First-principles data

| Formula | Case | Theory | Remark | Initial-state O 1s core-level shift (CLS) from the mean O binding energy in the defect-free film [eV] | Initial-state chemical shift of the O 1s XPS binding energy from the same atom's defect-free value [eV] |
|---|---|---|---|---|---|
| InGaZnO₄ quenched into the amorphous state at 270 K ps⁻¹ | O atom (bonded to 1 In and 2 Ga; 3.51 Å from the defect) at an O vacancy holding one H (charge -1; as H on metal; the missing O was bonded to 1 In, 1 Ga and 1 Zn; nearest metals Zn at 1.5 Å, Ga at 2.0 Å, In at 2.8 Å, In at 3.2 Å and Ga at 3.3 Å) | r2SCAN | not checked against measurements; a learned potential made the glass; it may ionize in a larger cell; metals trap two of the electrons, and in HSE06 such forms are almost never as stable as charge +1; without the cell's charged background, about 0.2 eV higher per unit of positive charge; with the core hole its sign may differ | 0.04 | 0.04 |